mBEEF gives substitutional Si on the As site (SiAs) (site 3 of 3) in trigonal Al5BN3As3 (space group #156) (site fraction 1/12) a mean density of states in a window of roughly ±0.4 eV centred on EF of 0.088 states/eV per atom.
PBEsol gives a neutral Sr vacancy (VSr) in monoclinic Sr2Ru3O8 (space group #12) (cell size N_atoms = 26) a mean density of states in a window of roughly ±0.4 eV centred on EF of 0.611 states/eV per atom, a spin polarization around the Fermi energy of 4.37 %, a total spin magnetic moment of the cell of 0.170 Bohr magnetons and a max. atomic spin moment ms of 0.449 Bohr magnetons.
vdW-DF2 predicts that hexagonal Ru2B3 (space group #194) has a mean density of states in a window of roughly ±0.4 eV centred on EF of 0.248 states/eV per atom.
PBEsol gives monoclinic MgZn4 (space group #12) a mean density of states in a window of roughly ±0.4 eV centred on EF of 0.307 states/eV per atom.
HSE06 predicts that neutral Rh on the Y site (RhY) in trigonal Y2RhGa6 (space group #147) (cell size N_atoms = 27) has a mean density of states in a window of roughly ±0.4 eV centred on EF of 0.373 states/eV per atom.
r²SCAN predicts that a neutral Bi vacancy in Hf3B2Bi (space group P63/mmc) (36-atom cell) has a mean density of states in a window of roughly ±0.4 eV centred on EF of 0.354 states/eV per atom.
r²SCAN predicts that substitutional In on the Mg site (InMg) in tetragonal MgCo2B2 (space group #139) (site fraction 1/5) has a mean density of states in a window of roughly ±0.4 eV centred on EF of 0.244 states/eV per atom.
PBEsol predicts that a neutral native F interstitial (F_i) in trigonal Rb2TcF6 (space group #164) (cell size N_atoms = 27) (remark: doubtful: the average over energy may be far from the value at the Fermi level itself, and can even change the other way) has a mean density of states in a window of roughly ±0.4 eV centred on EF of 0.794 states/eV per atom.
SCAN+rVV10 gives As substituting for Se (site 1 of 3) in TaW3S2Se6 (space group P-6m2) (1 in 18) a mean density of states in a window of roughly ±0.4 eV centred on EF of 0.188 states/eV per atom.
r2SCAN+rVV10 gives rhombohedral PtNi2Cu3 (space group #166) a mean density of states in a window of roughly ±0.4 eV centred on EF of 0.719 states/eV per atom, a spin polarization around the Fermi energy of -50.24 % and a max. atomic spin moment ms of 0.684 Bohr magnetons.
HSE06 predicts that a neutral C vacancy (VC) in orthorhombic molybdenum hemicarbide (space group #58) (cell size N_atoms = 24) (remark: doubtful: the average over energy may be far from the value at the Fermi level itself, and can even change the other way) has a mean density of states in a window of roughly ±0.4 eV centred on EF of 0.454 states/eV per atom.
r²SCAN gives substitutional Mn on the Ni site (MnNi) (next to 6 Ni and 6 Pt) in orthorhombic NiPt (space group #26) (site fraction 1/12) a mean density of states in a window of roughly ±0.4 eV centred on EF of 0.961 states/eV per atom, a spin polarization around the Fermi energy of -45.62 %, a total spin magnetic moment of the cell of 17.59 Bohr magnetons and a max. atomic spin moment ms of 3.874 Bohr magnetons.
LDA gives monoclinic TiNiSi4 (space group #12) a mean density of states in a window of roughly ±0.4 eV centred on EF of 0.356 states/eV per atom.
r²SCAN gives a neutral Zn vacancy (VZn) (next to 12 Zn) in monoclinic Zn7Al (space group #12) (cell size N_atoms = 32) a mean density of states in a window of roughly ±0.4 eV centred on EF of 0.307 states/eV per atom.
LDA (VWN) gives monoclinic InSbTe3 (space group #10) a mean density of states in a window of roughly ±0.4 eV centred on EF of 0.403 states/eV per atom.
MS-B86bl gives Ba2CuPoO6 (space group Fm-3m) a mean density of states in a window of roughly ±0.4 eV centred on EF of 0.247 states/eV per atom.
rev-vdW-DF2 predicts that a neutral Hf vacancy (VHf) in cubic K2HfTaO6 (space group #225) (cell size N_atoms = 40) has a mean density of states in a window of roughly ±0.4 eV centred on EF of 0.747 states/eV per atom.
r2SCAN+SOC predicts that monoclinic Ti3Nb3Ge4 (space group #5) has a mean density of states in a window of roughly ±0.4 eV centred on EF of 0.404 states/eV per atom.
HSE06 predicts that substitutional Pt on the Ni site (PtNi) in monoclinic PdNi2Se2 (space group #12) (site fraction 1/16) has a mean density of states in a window of roughly ±0.4 eV centred on EF of 0.489 states/eV per atom.
SOGGA gives orthorhombic Hf4V4Si3Ge (space group #38) a mean density of states in a window of roughly ±0.4 eV centred on EF of 0.580 states/eV per atom.
r2SCAN-L predicts that a neutral Ti vacancy in TiCoAl5 (space group P4/mmm) (28-atom cell) has a mean density of states in a window of roughly ±0.4 eV centred on EF of 0.386 states/eV per atom.
GFN1-xTB (tight binding) gives W3VS6Se2 (space group Imm2) (remark: doubtful: it relaxed to a cell whose proportions differ from the given one's by over 8%) a mean density of states in a window of roughly ±0.4 eV centred on EF of 0.485 states/eV per atom.
HSE06 predicts that substitutional Cu on the Pt site (CuPt) in tetragonal PtPd6Au (space group #123) (site fraction 1/4) has a mean density of states in a window of roughly ±0.4 eV centred on EF of 1.022 states/eV per atom.
OFR2 predicts that monoclinic Au2In2SnBi (space group #8) has a mean density of states in a window of roughly ±0.4 eV centred on EF of 0.431 states/eV per atom.
r²SCAN predicts that Ni substituting for Fe (site 2 of 3) in Fe2Co3Ge (space group P-3m1) (1 in 12) has a mean density of states in a window of roughly ±0.4 eV centred on EF of 0.360 states/eV per atom, a spin polarization around the Fermi energy of -27.53 %, a total spin magnetic moment of the cell of 63.54 Bohr magnetons and a max. atomic spin moment ms of 3.177 Bohr magnetons.
PBEsol predicts that a neutral La vacancy (VLa) (11-fold site) in monoclinic LiLa3Ti4O12 (space group #8) (cell size N_atoms = 40) has a mean density of states in a window of roughly ±0.4 eV centred on EF of 0.188 states/eV per atom.
LDA predicts that a neutral P vacancy (VP) in hexagonal Mo2AsP (space group #187) (cell size N_atoms = 36) has a mean density of states in a window of roughly ±0.4 eV centred on EF of 0.561 states/eV per atom.
HSE06 gives Au substituting for Ni in Ca3PtPd2Ni6 (space group C2/m) (1 in 18) a mean density of states in a window of roughly ±0.4 eV centred on EF of 0.277 states/eV per atom, a spin polarization around the Fermi energy of -22.63 %, a total spin magnetic moment of the cell of 9.509 Bohr magnetons and a max. atomic spin moment ms of 0.789 Bohr magnetons.
MVS gives substitutional As on the P site (As_P) in tetragonal BaV2P2 (space group #139) (site fraction 1/10) a mean density of states in a window of roughly ±0.4 eV centred on EF of 0.656 states/eV per atom.
LDA predicts that a neutral Ni-on-Hf antisite (next to 7 Hf, 4 Ni and 4 Ta) in Hf3TaNi2 (space group Fmm2) (36-atom cell) has a mean density of states in a window of roughly ±0.4 eV centred on EF of 1.008 states/eV per atom.
r2SCAN+D3(BJ)-ATM gives Pt substituting for Pd (site 2 of 4) in Pd9Au2Zn (space group P4/mmm) (1 in 36) a mean density of states in a window of roughly ±0.4 eV centred on EF of 0.985 states/eV per atom.
r²SCAN gives cubic Ni3AuO (space group #221) a mean density of states in a window of roughly ±0.4 eV centred on EF of 1.255 states/eV per atom.